Simulation summary

HSE06 run on Nb2MoSiGe (Pmc21) finished: density of states within about 0.4 eV of the Fermi level = 0.471 states/eV per atom, energy of mixing from Nb2MoSi2 and Nb2MoGe2 in the P4/mbm structure = 0.932 meV/atom
optB88-vdW run on LaYS2 (R-3m) finished: density of states within about 0.4 eV of the Fermi level = 0.514 states/eV per atom
r²SCAN run on AlNTaTi (P-6m2) finished: density of states within about 0.2 eV of the Fermi level = 0.385 states/eV per atom
r²SCAN run on Ge7Si2Sn3 (C2), neutral Ge_{Si}, 36-atom simulation cell finished: density of states within about 0.4 eV of the Fermi level = 0.048 states/eV per atom
SCAN run on LiRbSe (P4/nmm), (100) surface, 20.5 Å thick finished: ionization potential = 4.12 eV
AM05 run on CMo8P3 (P422) (remark: doubtful: it includes the strain energy of another functional's geometry) finished: energy of mixing from Mo2P and Mo2C in the I4/mcm structure = 46.46 meV/atom
mTASK run on AuAsTe (C2/m) finished: density of states within about 0.2 eV of the Fermi level = 0.217 states/eV per atom
r²SCAN run on Mg2Pt9Sb (P4/mmm), Li_{Mg}, sublattice concentration 1/8 finished: substitution energy = 0.91 eV